| compound | space group | case | method | remark | maximum zone-center phonon frequency (no LO-TO splitting) [1/cm] |
|---|---|---|---|---|---|
| Ag2I4Te | I4/m, tetragonal | +0.8% isotropic strain within the (100) plane | MACE-MPA-0 (machine-learned potential) | without LO-TO splitting | 130 |
| As2BIn2Sb | Imm2, orthorhombic | - | PET-OMat-S+D3(BJ) (machine-learned potential) | without LO-TO splitting | 585 |
| CaFe2Si2 | I4/mmm, tetragonal | +2% uniaxial deformation along [100], cell otherwise fixed | HSE06 | doubtful; without LO-TO splitting | 362 |
| Mo2Co | I4/mcm | - | PET-OMat-S (machine-learned potential) | without LO-TO splitting | 341 |
| AgClCs2 | R3m, rhombohedral | - | MACE-MPA-0 (machine-learned potential) | without LO-TO splitting | 89 |
| B2NP | P-4m2, tetragonal | 2 GPa | GFN1-xTB (tight binding) | without LO-TO splitting | 916 |
| K2NiF4-type Ba2O4Zr | - | -3% isotropic strain within the (001) plane | HSE06 | without LO-TO splitting | 614 |
| Cd3MgSeTe3 | R3m, rhombohedral | - | r2SCAN | without LO-TO splitting | 264 |
| AuK4RbSb2 | R-3m, rhombohedral | - | PBEsol | without LO-TO splitting | 171 |
| BiSc3SeTe5 | Cm, monoclinic | -2% isotropic strain within the (100) plane | rVV10 | without LO-TO splitting | 251 |
| Ba3Bi2 | P-3m1, trigonal | in the Sr3Bi2 lattice | HSE12s | without LO-TO splitting | 122 |
| Ba2InO6Ru | Fm-3m, cubic | +1% isotropic strain within the (111) plane | HSE06 | not the ground state; without LO-TO splitting | 770 |
| Ga2TeS | P-3m1 | +6.75% shear strain between [1-100] and [0001] | LDA | without LO-TO splitting | 319 |
| MgSeTe4Zn4 | Imm2, orthorhombic | uniaxially strained by +2.4% along [001] | r2SCAN | without LO-TO splitting | 304 |
| Sn2O | P-3m1 | - | PBEsol | without LO-TO splitting | 160 |
| AgSiY | P-6m2, hexagonal | - | SevenNet-l3i5 (machine-learned potential) | without LO-TO splitting | 248 |
| Al2La2O2SSe3 | Pmc21, orthorhombic | - | r2SCAN | without LO-TO splitting | 809 |
| Mg2S3Zn | P-3m1, trigonal | - | PBEsol | without LO-TO splitting | 379 |
| LaCuSe2 | C2/m | - | PET-OMAD-S (machine-learned potential) | without LO-TO splitting | 196 |
| LaSi2Y | Amm2, orthorhombic | - | HSE06 | without LO-TO splitting | 325 |
| Sr6SnO8 | Fm-3m | - | MACE-MPA-0 (machine-learned potential) | without LO-TO splitting | 457 |
| ZrAuAl2 | P4/mmm | - | HSE06 | without LO-TO splitting | 324 |
| CdHg2MgS4 | I-42m, tetragonal | - | HISS | without LO-TO splitting | 339 |
| CdIn2O6Si | R3, rhombohedral | +1.5% isotropic strain within the (0001) plane | PBEsol | without LO-TO splitting | 660 |
| Al3Ca3Cd2Zn | P-62m, hexagonal | - | PBEsol | without LO-TO splitting | 255 |
| TiMo2SiC4 | P3m1 | - | SevenNet-0 (machine-learned potential) | doubtful: it relaxed to a cell whose proportions differ from the given one's by over 8%; without LO-TO splitting | 740 |
| PbTe4Zn3 | P-43m, cubic | - | PBEsol | without LO-TO splitting | 163 |
| Ti4ZrN4 | I4/m | -1.5% biaxial strain in the (001) plane | PBEsol | without LO-TO splitting | 622 |
| Co2Si2Sn | P-3m1, trigonal | - | PBEsol | without LO-TO splitting | 437 |
| RhV8 | I4/mmm, tetragonal | uniaxially strained by +1.2% along [001] | PBEsol | without LO-TO splitting | 329 |
| Co2NbZn | Fm-3m, cubic | +2.4% equibiaxial strain in (001), other strain components zero | r2SCAN | without LO-TO splitting | 213 |
| AsCuGeP | R3m, rhombohedral | - | PET-OMat-S (machine-learned potential) | without LO-TO splitting | 347 |